[PBEsol] TaFePtPd (I-4m2), -2% (001) biaxial strain: net spin moment = 0.5 μB/atom